compound	symmetry	functional	atomic volume [Å^3/atom]
Lu2PI2	P-3m1	r2SCAN+rVV10	28.6